First-principles data

| formula | case | theory | remark | defect segregation energy with respect to bulk NiSi (negative = bound) [eV] |
|---|---|---|---|---|
| diffusion of the Ni self-interstitial along the coincidence interface of Pnma NiSi(010) with two sheets of graphene | coincidence lattice of 4:21 surface meshes, azimuthal rotation 12.6°, graphene strained by 2.4% and 1% | RPBE+D4 | the same calculation in r2SCAN missed its lab check; an idealized interface; its dispersion energy is unsure | -1.30 |
| diffusion of the Ni self-interstitial along the (011) twin boundary in MnP-type NiSi | - | RPBE | not checked against measurements | -0.19 |